First-principles data

Formula  System  Theory  Remark  Isotropic ⁷⁵As hyperfine coupling a [MHz]  Axial ⁷⁵As hyperfine coupling b (A∥ = a + 2b) [MHz]
ZB AsGa  palladium incorporated on the gallium sublattice, charge 0, spin 3/2, about Td symmetry, nucleus: As with 3 Ga at 2.45 Å and 1 Pd at 2.46 Å, 2.46 Å from the atom with the most spin, mean of 4 alike  DD-PBE0 on HSE06 geometries  the ground state is unsure; the isotropic part lacks core polarization  60.8  24.5